DFT results

GeBiSbSe4, atomically thin sheet | HSE06@PBE | ionization potential 5.8 eV
Bi2P2SeS3Te2, sheet | GGA-PBEsol (remark: doubtful) | ionization potential 5.3 eV
Hf3S5Se, sheet, -0.75% biaxial strain in its plane | GGA-PBEsol | ionization potential 6.1 eV
ordered Hf0.5Zr0.5Se2, atomically thin sheet, +1.5% uniaxial strain along a shortest lattice vector | HSE | ionization potential 6.0 eV
stannous selenide, atomically thin sheet | HSE06@PBE | ionization potential 4.3 eV
PtO2, sheet | GGA-PBEsol | ionization potential 6.9 eV
SnPt2SSe5, sheet | GGA-PBEsol (remark: doubtful) | ionization potential 5.6 eV
diarsenic triselenide, atomically thin sheet, -1.6% uniaxial strain along a shortest lattice vector | GGA-PBEsol | ionization potential 5.2 eV
WSSe, sheet | GGA-PBEsol (remark: doubtful) | ionization potential 5.8 eV
PtSe2, sheet, on the lattice of PtS2 | HSE06@PBE | ionization potential 5.6 eV
CdI2, sheet, +3% biaxial strain in its plane | HSE06@PBE | ionization potential 7.1 eV
corrosive sublimate, atomically thin sheet, on the lattice of CdCl2 | GGA-PBEsol | ionization potential 7.5 eV
cadmium dichloride, atomically thin sheet | GGA-PBEsol | ionization potential 8.0 eV
Hf2ZrS6, atomically thin sheet, -1% biaxial strain in its plane | rev-vdW-DF2 | ionization potential 6.5 eV
HfZrS4, sheet | GGA-PBE | ionization potential 6.4 eV
Sn3GeSSe7, atomically thin sheet, +1% biaxial strain in its plane | HSE06+D3(BJ) (remark: doubtful) | ionization potential 6.5 eV
MoS2, sheet, +3% uniaxial strain along a shortest lattice vector | GGA-PBE | ionization potential 5.9 eV
ordered W0.5Mo0.5S2, atomically thin sheet, +1.5% uniaxial strain along a shortest lattice vector | SCAN | ionization potential 6.1 eV
SbInSeTe2, sheet | RPBE (remark: doubtful) | ionization potential 4.7 eV
Hg3AsSe4I, atomically thin sheet, +2% biaxial strain in its plane | GGA-PBEsol (remark: doubtful) | ionization potential 5.8 eV
Sc2Se2Te, atomically thin sheet, on the lattice of Ga2Se2Te | r²SCAN | ionization potential 5.4 eV
ordered GeSe0.5Te0.5, atomically thin sheet, +3% biaxial strain in its plane | rev-vdW-DF2 | ionization potential 4.9 eV
GeO, sheet | HSE06@PBE | ionization potential 6.2 eV
GST-124, atomically thin sheet | vdW-DF2 (remark: doubtful) | ionization potential 5.6 eV
zirconium disulphide, atomically thin sheet | DFT-LDA | ionization potential 6.4 eV
ordered W0.75Mo0.25Se2, atomically thin sheet | HSE06@PBE | ionization potential 5.3 eV
InGaSSe, atomically thin sheet, +1% biaxial strain in its plane | DFT-LDA (remark: doubtful) | ionization potential 6.0 eV
bismuth sulphide, atomically thin sheet | revPBE+D3 | ionization potential 6.3 eV
GeSb2Se4, atomically thin sheet | rev-vdW-DF2 (remark: doubtful) | ionization potential 6.0 eV
Li3AlGa2S6, atomically thin sheet | GGA-PBE | ionization potential 7.0 eV
plumbous chloride, atomically thin sheet | GGA-PBEsol | ionization potential 7.2 eV
aurous bromide, atomically thin sheet, +6% uniaxial strain in its plane, at right angles to a shortest lattice vector, other dimensions held | HSEsol | ionization potential 6.1 eV